First-principles data

* Mg2CdSe3 (space group Cc): PBE0-1/3 calculated largest spacing between adjacent energy levels near the Fermi level 4.106 eV, calculated occupied-unoccupied gap 4.106 eV
* PtNiCu2 (space group I4/mmm), iron atom occupying a nickel lattice site, 1 in 8: MACE-MPA-0 (machine-learned potential) substitution energy E_sub -0.03 eV
* Na2MoF6 (space group P-31m): GGA-PBEsol magnetic moment per atom 0.22 Bohr magnetons per atom
* Cd2Hg2STe3 (space group Pmm2), arsenic atom occupying a tellurium lattice site (site 1 of 3), 1 in 12: LDA calculated occupied-unoccupied gap 0.000 eV
* Sc2RhGeSi (space group C2/m), neutral scandium vacancy (6-fold site), 30-atom cell: r²SCAN average outward displacement of the defect's nearest neighbors -0.003 angstrom, largest displacement of a host atom 0.161 angstrom
* BaSr3Au6 (space group Amm2): r²SCAN density of states within about 0.4 eV of the Fermi energy 0.415 states/eV per atom, mixing enthalpy with respect to Cmcm Ba2Au3 and Cmcm Sr2Au3 18.84 meV per atom
* PtAu2 (space group I4/mmm): r²SCAN density of states within about 0.4 eV of the Fermi energy 0.432 states/eV per atom
* Al3GaSe4TeS (space group Pm): r²SCAN heat of formation -0.88 eV atom⁻¹
* Ca3Mg2Al7, (100) thin film, about 14 Å thick (on the ordered crystal's own axes), with Ga for the outermost Al: GGA-PBEsol (remark: doubtful: a label or description may not fit the structure that was computed) thickness excluding van der Waals radii 12.66 angstrom, nearest-neighbour distance from a substitution site to the rest of the slab 2.740 angstrom
* LTO lanthanum cuprate, aluminum atom occupying a copper lattice site, 1 in 4: r²SCAN substitution energy E_sub -5.30 eV
* In2PSb (space group Cm), (010) face, 6.6 Å film: HSE06 surface energy σ 0.52 J m⁻²
* SrNiGe2 (space group Cmcm), (001) face, 6.3 Å film: GGA-PBEsol density of states within about 0.2 eV of the Fermi energy 0.690 states/eV per atom
* Zn4SSe2Te (space group Amm2), neutral Zn vacancy (next to 2 S and 2 Se), 32-atom cell, from the pure elements: PET-OMAD-S+D3(BJ) (machine-learned potential) formation energy 2.53 eV
* Sc2CuNi5Ge (space group Cm): r²SCAN calculated density 7.157 g/cm^3, mean nearest-neighbour (NN) spacing 2.410 angstrom, lattice parameter a 8.571 angstrom, length of lattice vector b 5.114 angstrom, unit-cell parameter c 5.637 angstrom, cell angle beta (conventional cell) 102.6 °
* CaLaFe2O6 (space group R32), neutral antisite lanthanum on the calcium sublattice, 40-atom cell: PBEsol+DMFT maximum long-time d-shell magnetic moment in the paramagnetic phase 4.251 μ_B, largest instantaneous d-shell magnetic moment 4.341 μ_B
* Cs2RbScF6 (space group Fm-3m), (110) face, 13.2 Å film: GGA-PBEsol ionisation energy 7.10 eV